Calculated properties

Task: estimate the HSE06 hybrid DFT result for the Sn_Ga–Be_Ga center in beta-Ga2O3 (charge +1, spin 1/2, on the Ga site with 4 O at a mean 1.84 Å and the Ga site with 6 O at a mean 2.00 Å, about Cs symmetry, nucleus: Ga with 6 O at 1.92 to 2.10 Å, 2.1 Å from the atom with the most spin, mean of 2 alike) (remark: the isotropic part lacks core polarization).
Answer: ⁶⁹Ga A-tensor eigenvalue of least magnitude -47.1 MHz, intermediate-magnitude principal value of the ⁶⁹Ga hyperfine tensor -47.4 MHz and gallium-69 hyperfine parameter along the principal axis of strongest coupling -49.8 MHz

Q: What does HSE06 hybrid DFT give for a regular Si-O bond near the interface of HfO2/SiO2 on Si(110) (1.0 Å into the amorphous SiO2 from interface 1, the upper (110) face of Si against SiO2, total charge 0, reaction: among the atoms of Si-O + H2O, a step that breaks O-H and forms O-H, O-Hf and Si-O) (remark: one path at one site in one model; an end point may not be fully relaxed; may include a change elsewhere in the stack; not checked against measurements)?
A: The initial-state energy on the reaction path, measured from the bare neutral site and isolated H2O is 0.40 eV and the energy change from the isolated neutral site and gaseous H2O to the final state is 0.72 eV.

Q: What does r2SCAN meta-GGA give for a Zn atom (bonded to 4 O at 1.94 to 2.10 Å) in amorphous In-Zn-O with In:Zn = 1:1 (defect-free, melt-quenched sample 5) (remark: such values missed their lab check; a learned potential made the glass)?
A: The C_Q(⁶⁷Zn) is 19.6 MHz and the ηQ is 0.20.

Task: estimate the r²SCAN on HSE06 geometries result for the Ge_Si–Au_Si center in Si-I (charge 0, spin 3/2, about C3v symmetry, nucleus: Si with 3 Si at 2.34 Å and 1 Au at 2.42 Å, 2.42 Å from the atom with the most spin, mean of 3 alike) (remark: the ground state is unsure).
Answer: Voronoi spin population of the atom 0.286 electrons